Formula & Symmetry & Case & Theory & Result \\
\hline
orthorhombic TlPbPO4 & Pnma & (001) face, against: CdTe & r²SCAN+rVV10 & ionisation potential from a semi-local functional 5.83 eV; electron affinity χ from a semilocal functional 1.92 eV \\
trigonal RbAl(HPO3)2 & P-3m1 & - & DD-r²SCANH with spin-orbit coupling & smallest vertical gap relative to the band gap E_g, both from DD-r2SCANH 0.00 eV \\
triclinic lithium technetium oxide (Li3TcO5) & P-1 & - & r²SCAN+rVV10 & magnetic moment 0.00 μB/atom \\
hexagonal Ba-Pt-Cu compound BaPtCu & P6_3/mmc & (0001) face & r2SCAN & E_vac − E_F 1.71 eV \\